DFT results

Crystal	Space group	Functional	Formation enthalpy [eV per atom]	lab value
orthorhombic IrZrB2	Pnma	DFT-r2SCAN	-0.8	-
monoclinic InSc3Se4	Pm	r2SCAN+rVV10	-1.7	-
orthorhombic ZnSiO3	Fmmm	DFT-r2SCAN	-2.3	ZnSiO3 (phase not stated): formation enthalpy -294.6 kcal/mol (298 K)
monoclinic Cr3O5	C2/c	r2SCANh	-2.3	-
ScNbO4	I41md	DFT-r2SCAN	-3.3	-
tetragonal Fe4N	I4/mmm	DFT-PBEsol	-0.1	Fe4N (Pm-3m): formation enthalpy -10.5 kJ/mol (298 K)
orthorhombic Ga2PtPd3Sc2	Pmc2_1	DFT-r2SCAN	-0.9	-
monoclinic Fe2Zn3Ba4Si3O16	P2_1	DFT-r2SCAN	-2.6	-
rhombohedral Zr2MgYSrN5	R3m	DFT-r2SCAN	-1.6	-
hexagonal AgIr2Cr	P6_3/mmc	DFT-r2SCAN	0.0	-
tetragonal ordered MnCo2Sb0.5As0.5	P4/mmm	DFT-r2SCAN	-0.2	-
monoclinic Bi2PdMn2	Cm	r2SCAN+rVV10	-0.2	-
monoclinic SnZr2MgO6	P2_1/c	r2SCAN+rVV10	-3.1	-
TiCoZnSb2	P21/m	r2SCAN+rVV10	-0.3	-
tetragonal SnGaV2	I4/mcm	DFT-r2SCAN	0.0	-
Sc2PdGe	P21/m	DFT-r2SCAN	-0.9	-
triclinic V2BaO2F8	P-1	DFT-HSE06	-3.1	-
monoclinic W2In2O5	P2_1/c	r2SCAN+rVV10	-1.8	-
Y2SbO5	P-1	r2SCAN+rVV10	-3.1	-
orthorhombic IrCrSi2	Pmn2_1	DFT-r2SCAN	-0.4	-
triclinic MoGa2O5	P-1	DFT-r2SCAN	-2.1	-
orthorhombic PtNi2CuO5	Cmmm	r2SCAN+U	-0.9	-
LaW2N3	I4/mmm	DFT-r2SCAN	-0.8	-
orthorhombic ZrMgTe3	Pnma	r2SCAN+rVV10	-1.0	-